Crystal & Symmetry & System & Theory & Remark & E_vac − EF [eV] \\
\hline
CuNiTe & - & (001)-oriented film, approximately 12 Å thick, indexed in the ordered unit cell, with Mn on the outermost Cu sites & DFT-LDA & - & 3.91 \\
Pb2Pd & - & (100)-oriented film, thickness ~14 Å, Ge replacing the outermost Pb atoms & r²SCAN+SOC & - & 4.60 \\
Zr2TiSe3Te3 & Cm & sheet, 2 layers & r²SCAN+D3(BJ) & - & 5.11 \\
Zn2Rh5Ti & I4/mmm & (1 0 0) facet, 9.8-Å-thick slab & HSE06 hybrid DFT & - & 4.81 \\
TiAu & - & (100) film, about 14 Å thick, with Cu for the outermost Au & r2SCAN meta-GGA & doubtful & 4.00 \\
Sc2SiTe & R-3m & (10-10) facet, 6.8-Å-thick slab & r²SCAN+SOC & - & 3.10 \\
Al3RuTi2 & P6_3/mmc & (10-10) facet, 13.2-Å-thick slab & HSE06 hybrid DFT & - & 3.92 \\
Pt4Rh & I4/m & (1 1 0) facet, 4.4-Å-thick slab & SOGGA & - & 5.51 \\
YAu2In & - & (110) film, about 7 Å thick, with Ag for the outermost Au & r2SCAN meta-GGA & - & 3.97 \\
Mo2NbS2Se4 & Cm & freestanding sheet, 2-layer slab & r2SCAN meta-GGA & - & 5.73 \\
AlBaGeF & P4/nmm & (1 0 1) facet, 15.5-Å-thick slab & BEEF-vdW & - & 2.52 \\
NiPt & I41/amd & (001) surface, 9.5 Å film & DFT-LDA & - & 5.77 \\
AlCoLa & Pbcm & (1 0 0) facet, 16.7-Å-thick slab & r2SCAN meta-GGA & - & 2.22 \\
Co4MoNb & P-3m1 & (10-10) facet, 8.1-Å-thick slab & r2SCAN meta-GGA & doubtful & 4.27 \\
RuAsTe & P2_1/c & (0 0 1) facet, 11.7-Å-thick slab & DFT (PBEsol) & doubtful & 4.64 \\
Al4Co5Cr & P4/mmm & (1 1 0) facet, 6.0-Å-thick slab & r2SCAN meta-GGA & doubtful & 4.87 \\